At the r²SCAN level, Cs3CaHg2F9 in P-3m1 shows a conduction-band effective mass parallel to the ab plane of 0.49 m_e and a me* along c of 0.75 m_e.
At the r²SCAN+rVV10 level, Sr4AsSe2Cl in I4/mmm shows a conduction-band effective mass parallel to the ab plane of 0.39 m_e and a me* along c of 0.44 m_e.
At the r²SCAN level, Rb4Ca3F10 in I4/mmm shows a conduction-band effective mass parallel to the ab plane of 0.53 m_e and a me* along c of 0.96 m_e.
At the r²SCAN+rVV10 level, Ca4As3 in Pbam shows a me* along c of 0.21 m_e, an a-axis electron effective mass of 4.6 m_e and a me* along b of 5.2 m_e.
At the r²SCAN+U level, CoFeAlO4 in P4122 shows a conduction-band effective mass parallel to the ab plane of 25 m_e and a me* along c of 5.0 m_e.
According to r²SCAN, CsHSO4 in P21/c has an electron effective mass along a direction 20° from [101] of 0.49 m_e, a me* along b of 0.50 m_e and a conduction-band effective mass along the [10−1] axis of 0.52 m_e.
According to r²SCAN+U, Tl2CrF6 in P-3m1 has a conduction-band effective mass parallel to the ab plane of 45 m_e.
According to r²SCAN, AgCuZrS3 in Pnma has a me* along b of 0.33 m_e, a me* along c of 1.2 m_e and an a-axis electron effective mass of 15 m_e.
According to r²SCAN, Ag2Ti4O9 in C2/m has a me* along b of 1.3 m_e and an a-axis electron effective mass of 47 m_e.
According to r²SCAN+rVV10, C7H5FO2 in P21/c has an a-axis electron effective mass of 1.5 m_e, a me* along b of 5.2 m_e and a me* (⊥ ab) of 50 m_e.
At the r²SCAN+rVV10 level, BaGa2As2 in P2/m shows a me* along b of 0.14 m_e, an electron effective mass perpendicular to the bc plane of 0.59 m_e and a me* along c of 1.1 m_e.
At the r²SCAN level, TlPd2S3 in R-3m shows a conduction-band effective mass parallel to the ab plane of 0.40 m_e and a me* along c of 0.80 m_e.
At the r²SCAN+U level, Sr2CoWO6 in C2/m shows a me* along b of 0.98 m_e and an a-axis electron effective mass of 1.9 m_e.
At the r²SCAN+rVV10 level, C20H12FeN8Pt in P-1 shows an electron effective mass at 4° from the b axis of 9.8 m_e.
According to r²SCAN, ordered Na1.5Li0.5PbO3 in C2/m has an a-axis electron effective mass of 0.34 m_e, a me* along b of 0.34 m_e and a me* (⊥ ab) of 0.41 m_e.
At the r²SCAN level, NaLiRuF6 in C2/c shows an electron eff. mass (2° off the (100) normal) of 24 m_e.